First-principles data

Task: estimate the r2SCAN meta-GGA result for Na at the Cu(111)/β-Si₃N₄(0001) coincidence interface (most favorable segregation site, 1 solute per 0.50 nm², supercell with 9:1 surface cells, rotation angle 0°, in-plane strains in Si₃N₄ of -0.3% and -0.3%) (remark: an idealized interface, with no sites tried inside the Si3N4).
Answer: d_min(Na-N) at the Na solute 2.23 Å, d_min(Na-Cu) at the Na solute 2.57 Å, d_min(Na-Si) at the Na solute 2.89 Å, Bader charge of solute Na 0.80 e and Voronoi cell volume of the Na solute 14.3 Å3